tetragonal Pt2Si in I4/mmm, tetragonal, unsupported 1.29-nm-thick nanosheet with (001) faces, made, atomic layers: 9, termination: Si on both faces
functional: r2SCAN
remark: not checked against measurements
per-atom excess energy E_exc vs. bulk (0 K, extra atoms vs. diamond Si): 0.167 eV atom⁻¹
0 K surface excess energy per nominal area with a diamond-cubic silicon reservoir for off-stoichiometric atoms: 1.11 J m-2

hexagonal WC in P-6m2, hexagonal, free-standing [0001] NW (diameter 1.59 nm), 54-atom W27C27 repeat unit
functional: PBEsol on rescaled r²SCAN geometries
remark: not checked against measurements
E − E_bulk per atom at 0 K: 0.635 eV atom⁻¹
energy relative to bulk, normalised to the nominal surface area (T = 0 K): 3.91 J m-2

trigonal Cu2Al3 in P-3m1, trigonal, unsupported 1.14-nm-thick nanosheet with (10-10) faces, made, atomic layers: 10, termination: Al on both faces
functional: RPBE on rescaled r²SCAN geometries
remark: not checked against measurements
formation energy per atom relative to the bulk compound at 0 K (chemical potential of excess atoms taken from aluminum metal): 0.188 eV atom⁻¹
surface energy per nominal area at 0 K (excess atoms referenced to Al metal): 1.13 J m-2

trigonal Ni2Al3 in P-3m1, trigonal, unsupported 2.84-nm-thick nanosheet with (10-10) faces, made, atomic layers: 25, termination: Al on both faces
functional: RPBE on rescaled r²SCAN geometries
remark: not checked against measurements
formation energy per atom relative to the bulk compound at 0 K (chemical potential of excess atoms taken from aluminum metal): 0.083 eV atom⁻¹
surface energy per nominal area at 0 K (excess atoms referenced to Al metal): 1.35 J m-2

tetragonal Al3Zr in I4/mmm, tetragonal, free-standing [110] NW (diameter 0.56 nm), Strukturbericht D0₂₃, 8 atoms per translational repeat, stoichiometry Al6Zr2
functional: PBEsol on rescaled r²SCAN geometries
remark: not checked against measurements; partly reconstructed from the ideal cut
E − E_bulk per atom at 0 K: 1.422 eV atom⁻¹
energy relative to bulk, normalised to the nominal surface area (T = 0 K): 1.85 J m-2

orthorhombic ZrSi2 in Cmcm, orthorhombic, free-standing [100] NW (diameter 0.59 nm), 6-atom Zr2Si4 repeat unit
functional: r2SCAN
remark: not checked against measurements; magnetic here, unlike the bulk, perhaps spuriously
E − E_bulk per atom at 0 K: 1.490 eV atom⁻¹
energy relative to bulk, normalised to the nominal surface area (T = 0 K): 2.10 J m-2

hexagonal Pd2Si in P-62m, hexagonal, free-standing [2-1-10] NW (diameter 0.96 nm), 33-atom Pd22Si11 repeat unit
functional: r2SCAN
remark: not checked against measurements; partly reconstructed from the ideal cut
E − E_bulk per atom at 0 K: 0.632 eV atom⁻¹
energy relative to bulk, normalised to the nominal surface area (T = 0 K): 1.71 J m-2

tetragonal W2N in I41/amd, tetragonal, free-standing [001] NW (diameter 0.59 nm), 18-atom W12N6 repeat unit
functional: PBEsol on rescaled r²SCAN geometries
remark: not checked against measurements
E − E_bulk per atom at 0 K: 1.488 eV atom⁻¹
energy relative to bulk, normalised to the nominal surface area (T = 0 K): 2.95 J m-2

Nb in Im-3m, free-standing 1.54 nm diameter [110] nanowire, 48 atoms per repeat
functional: PBEsol on rescaled r²SCAN geometries
remark: not checked against measurements
E − E_bulk per atom at 0 K: 0.754 eV atom⁻¹
energy relative to bulk, normalised to the nominal surface area (T = 0 K): 2.60 J m-2

tetragonal Ru2Al3 in I4/mmm, tetragonal, unsupported 0.71-nm-thick nanosheet with (001) faces, made, 5 atomic layers thick, Al surface and Ru subsurface layers on each side, 1.26 Å apart before relaxation
functional: RPBE on rescaled r²SCAN geometries
remark: not checked against measurements
E − E_bulk per atom at 0 K: 0.304 eV atom⁻¹
energy relative to bulk, normalised to the nominal surface area (T = 0 K): 1.26 J m-2

AuAl2 in Fm-3m, free-standing 0.77 nm diameter [110] nanowire, 11 atoms per repeat, as Al7Au4
functional: RPBE on rescaled r²SCAN geometries
remark: not checked against measurements
formation energy per atom relative to the bulk compound at 0 K (chemical potential of excess atoms taken from gold metal): 0.568 eV atom⁻¹
surface energy per nominal area at 0 K (excess atoms referenced to Au metal): 0.94 J m-2

cubic OsSi in Pm-3m, cubic, unsupported 0.76-nm-thick nanosheet with (111) faces, made, atomic layers: 9, termination: Si on both faces
functional: r2SCAN
remark: not checked against measurements
per-atom excess energy E_exc vs. bulk (0 K, extra atoms vs. diamond Si): 0.324 eV atom⁻¹
0 K surface excess energy per nominal area with a diamond-cubic silicon reservoir for off-stoichiometric atoms: 1.56 J m-2

cubic OsAl in Pm-3m, cubic, unsupported 0.42-nm-thick nanosheet with (110) faces, made, 2-atomic-layer-thick film
functional: r2SCAN
remark: not checked against measurements
E − E_bulk per atom at 0 K: 1.078 eV atom⁻¹
energy relative to bulk, normalised to the nominal surface area (T = 0 K): 2.72 J m-2